According to DFT (PBEsol), the (111) face of orthorhombic Ti5Ge4 in No. 62 has a surface energy per unit area of 1.99 J/m². At the r2SCAN meta-GGA level, tetragonal TiFeCo2 in No. 123 shows an enthalpy of formation of -0.30 eV atom⁻¹. At the r2SCAN+U level, rhombohedral Tl3Mo4O12 in No. 148 shows a shear modulus μ of 9 GPa and a modulus of elasticity of 22 GPa. According to r2SCAN+rVV10, hexagonal HfPd2 in No. 180 has a volume per atom of 16.5 Å^3/atom. At the r2SCAN meta-GGA level, rhombohedral RhPt in No. 166 shows a volume per atom of 14.5 Å^3/atom. According to HSE06 hybrid DFT, w-BN has a calculated energy band gap of 6.53 eV. In experiments on BN (hexagonal, P63/mmc), the band gap is 5.97 eV (single crystal). At the r2SCAN+rVV10 level, the (40-1) face of monoclinic Bi3Se2S2 in No. 12 shows a surface energy per unit area of 0.27 J/m². According to r2SCAN+rVV10, against HSE06's band edges, Te vacancy in BaLa2Te4 in I-42d has a deepest defect energy level (above the VBM or below the CBM, whichever is closer) of 0.53 eV. According to r2SCAN+rVV10, rhombohedral Nb2PdS4 in No. 166 (remark: the magnetic order is undecided) has a total magnetic moment per atom of 0.02 μ_B/atom. At the HSE06 hybrid DFT level, orthorhombic CaTa2O6 in No. 26 shows a calculated direct band gap of 4.56 eV and a calculated band gap including spin-orbit coupling of 4.51 eV. In experiments on CaTa2O6 (phase not stated), the band gap is 4.0 eV. At the r2SCAN meta-GGA level, the (100) face of orthorhombic DyGaO3 in No. 62 shows a surface energy per unit area of 1.48 J/m². According to r2SCAN meta-GGA, tetragonal Li2CuGa4 in No. 123 has a calculated energy band gap of 0.00 eV. At the RPBE level, the (10-14) face of rhombohedral CaCoO2 in No. 166 shows an O adsorption energy (RPBE) of 1.55 eV, a CO adsorption energy using the revised PBE functional of Hammer, Hansen and Nørskov of -0.41 eV and a difference in adsorption energy (O minus CO) calculated with the RPBE functional of 1.96 eV. According to r2SCAN+rVV10, trigonal LaAlN2 in No. 152 has a volume per atom of 14.5 Å^3/atom. According to HSE06 hybrid DFT, SrBi2S4 in Pnma has a calculated direct band gap of 2.08 eV, a mass density of 5.99 g/cc and an E_compound − E_competing phases of 15 meV/atom. According to r2SCAN meta-GGA, triclinic La4Sc4AsSe10Br in No. 1 has a B_0 of 62 GPa.